Calculated properties

[r²SCAN] RuCoPbO6 (ruthenium cobalt lead oxide) in P312, under uniaxial strain of -2.25% in the [0001] direction, other dimensions fixed: net magnetization = 0.14 μ_B/atom
[mBEEF] GdTe2 (gadolinium ditelluride) in P4/nmm, +1% strain applied along the [001] axis: net magnetization = 2.33 μ_B/atom
[HSE06] UCu2Ge2 (uranium copper germanide) in I4/mmm: net magnetization = 0.55 μ_B/atom [measured: saturation moment per atom 0.176 μB]
[LDA] Pd6NiBi intermetallic in P4/mmm, under uniaxial strain of +2% in the [001] direction, other dimensions fixed: net magnetization = 0.13 μ_B/atom
[SCAN+rVV10] Li14Mn2O9 (lithium manganese oxide) in P-3, +3% biaxial strain parallel to (0001): net magnetization = 0.40 μ_B/atom
[LDA] CrRh6Sn in P4/mmm: net magnetization = 0.03 μ_B/atom
[PBEsol] Mn3Co4Ga intermetallic in P4/mmm: net magnetization = 1.50 μ_B/atom
[optB86b-vdW] MnRuZnGa intermetallic in F-43m, noncoplanar tetrahedral spin state: net magnetization = 0.00 μ_B/atom
[SOGGA] L21 AlCo2Nb: net magnetization = 0.50 μ_B/atom [measured: saturation moment per atom 0.338 μB (at 4.2 or 5 K)]
[LDA] Fe3Al2Ga intermetallic in P-3m1: net magnetization = 0.32 μ_B/atom
[OFR2] Ba2SrFeO6 in I4/m: net magnetization = 0.40 μ_B/atom
[BLYP] Ba2FeTaO6 (barium iron tantalate) in P4/mmm, under biaxial strain of +1.6% in the (001) plane, other dimensions fixed (remark: not the ground state): net magnetization = 0.44 μ_B/atom
[PBEsol+SOC] BaCu3O4 (barium copper oxide) in Cmmm, +2.25% strain applied along the [001] axis (remark: doubtful): net magnetization = 0.06 μ_B/atom
[r²SCAN] Nb2Co intermetallic in P-3m1, -2% biaxial strain parallel to (0001): net magnetization = 0.42 μ_B/atom
[r²SCAN] Co7Ag intermetallic in P-6m2: net magnetization = 1.57 μ_B/atom
[PBEsol] MoAlOF2 in P4/mmm, on the lattice of MoInOF2 (remark: doubtful): net magnetization = 0.07 μ_B/atom
[HSE06] MnB2GeO6 in R-3, spins alternating (10-11) planes: net magnetization = 0.00 μ_B/atom
[r²SCAN] AlIn3Mn6Sn2Zr in P-6m2, FM: net magnetization = 1.20 μ_B/atom
[r²SCAN] Cd2NiO3 in P-3m1: net magnetization = 0.33 μ_B/atom
[PBEsol] Ta3Co4Ag in P3m1: net magnetization = 0.61 μ_B/atom
[r²SCAN] CaLa2RhO6 (calcium lanthanum rhodium oxide) in R-3, -2.25% biaxial strain parallel to (0001): net magnetization = 0.10 μ_B/atom
[WC] LuNiSb (lutetium nickel antimonide) in F-43m, same cell size and shape as ScNiSb: net magnetization = 0.00 μ_B/atom
[r²SCAN] Li4RuO4 (lithium ruthenium oxide) in I4/m: net magnetization = 0.32 μ_B/atom
[LDA] BaMoF6 in R-3: net magnetization = 0.25 μ_B/atom